Within DFT-r2SCAN, Ti₃Mn₂Si₃ in Cmcm is found to have a bulk modulus of 126 GPa.
SrZn₂P₂ in I4/mmm was studied in DFT-r2SCAN, where its bulk modulus equals 63 GPa.
ordered SrGa₁.₅Al₀.₅ in P6̄m2 was studied in DFT-r2SCAN, where its bulk modulus equals 46 GPa.
Within r2SCAN+rVV10, HoAgTe2 in P-421m is found to have a bulk modulus of 49 GPa.